Calculated properties

compound; symmetry; system; theory; remark; result
monoclinic Li2ThSnSe4; P2/m, #10; -1% biaxial strain in the (001) plane; DFT-PBEsol; -; "strain energy 1.112 meV atom⁻¹; average in-plane stress (tensile positive) -0.751 GPa"
cubic Sc4PSe3; Pm-3m, #221; -1% biaxial strain in the (111) plane; DFT-PBEsol; -; "strain energy 1.712 meV atom⁻¹; average in-plane stress (tensile positive) -1.449 GPa"
thortveitite-type indium disilicate; -; -1.6% uniaxial strain along [010]; optB86b-vdW; -; "strain energy 1.259 meV atom⁻¹; tension-positive uniaxial stress -1.991 GPa"
Cu2InGaSe2Te2; C2; -3% biaxial strain in the (001) plane; DFT-r2SCAN; -; "strain energy 15.88 meV atom⁻¹; average in-plane stress (tensile positive) -3.313 GPa"
Ag10InSn; C2/m; +3% biaxial strain in the (001) plane; DFT-r2SCAN; doubtful; strain energy 3.333 meV atom⁻¹
monoclinic ZrTeS4; P2/m, #10; +3.6% shear strain between [100] and [010]; rVV10; -; "strain energy 0.980 meV atom⁻¹; shear stress component 0.358 GPa"
zinc-blende aluminum nitride; -; +3.6% shear strain between [001] and [110]; AM05; -; "strain energy 7.644 meV atom⁻¹; shear stress component 6.489 GPa"
pyrochlore lutetium titanate; Fd-3m, #227; +0.5% uniaxial strain along [001]; DFT-PBEsol; -; "strain energy 0.263 meV atom⁻¹; tension-positive uniaxial stress 1.503 GPa"
orthorhombic Ca4TeSeF4; Cmmm, #65; +3% biaxial strain in the (001) plane; DFT-r2SCAN; -; "strain energy 10.46 meV atom⁻¹; average in-plane stress (tensile positive) 2.893 GPa"
ZrGeO4; Cmmm; -0.8% biaxial strain in the (010) plane; rigid-ion Morse (force field); -; "strain energy 3.400 meV atom⁻¹; average in-plane stress (tensile positive) -6.273 GPa"
trigonal In5AlP4As2; P3m1, #156; +2.4% biaxial strain in the (0001) plane; PET-MAD-S 1.6 (machine-learned potential); -; "strain energy 12.30 meV atom⁻¹; average in-plane stress (tensile positive) 3.092 GPa"
tetragonal silica (SiO2); I-42d, #122; +2% uniaxial strain along [110]; SCAN+rVV10; -; "strain energy 0.743 meV atom⁻¹; tension-positive uniaxial stress 1.024 GPa"
tetradymite-type Sb2SeTe2; R-3m; +4.5% shear strain between [1-100] and [0001]; DFT (LDA); -; "strain energy 4.522 meV atom⁻¹; shear stress component 0.955 GPa"
monoclinic In3GaAs3Sb; Pm, #6; -1.5% uniaxial strain along [001]; DFT-PBEsol; -; "strain energy 1.461 meV atom⁻¹; tension-positive uniaxial stress -1.093 GPa"
rhombohedral In3Al2P2Sb3; R3m, #160; +3% biaxial strain in the (0001) plane, other dimensions held; GAM; -; "strain energy 16.60 meV atom⁻¹; average in-plane stress (tensile positive) 2.775 GPa"
trigonal Sc2InGaO6; P-3m1, #164; -1% uniaxial strain along [0001]; SG4; -; "strain energy 0.981 meV atom⁻¹; tension-positive uniaxial stress -2.300 GPa"
monoclinic MgHg2S3; Cc, #9; +2.4% uniaxial strain along [010]; DFT-r2SCAN; -; "strain energy 2.077 meV atom⁻¹; tension-positive uniaxial stress 1.127 GPa"
AlInGa2N2As2; Pm; +3% biaxial strain in the (001) plane; r2SCAN+SOC; -; "strain energy 19.95 meV atom⁻¹; average in-plane stress (tensile positive) 5.993 GPa"
monoclinic Cu2HgSiSTe2Se; Cm, #8; +3.6% shear strain between [001] and [010]; DFT-PBEsol; -; "strain energy 2.455 meV atom⁻¹; shear stress component 0.920 GPa"
cubic nickel disilicide (NiSi2); Fm-3m, #225; +3% uniaxial strain along [110], other dimensions held; MACE-MPA-0 (machine-learned potential); -; "strain energy 7.955 meV atom⁻¹; tension-positive uniaxial stress 6.053 GPa"
trigonal MgHgZnSe3; P3m1, #156; -3% biaxial strain in the (11-20) plane, other dimensions held; DFT-r2SCAN; -; "strain energy 18.86 meV atom⁻¹; average in-plane stress (tensile positive) -4.058 GPa"
c-boron nitride; -; +1.2% uniaxial strain along [001]; AM05; -; "strain energy 1.826 meV atom⁻¹; tension-positive uniaxial stress 8.705 GPa"
monoclinic HSbS2; C2/m, #12; +2.4% biaxial strain in the (010) plane; MACE-MPA-0+D3(BJ) (machine-learned potential); -; "strain energy 2.840 meV atom⁻¹; average in-plane stress (tensile positive) 0.773 GPa"
In2Al2N3P; Cm; +0.5% uniaxial strain along [001]; DFT (LDA); -; "strain energy 0.192 meV atom⁻¹; tension-positive uniaxial stress 0.834 GPa"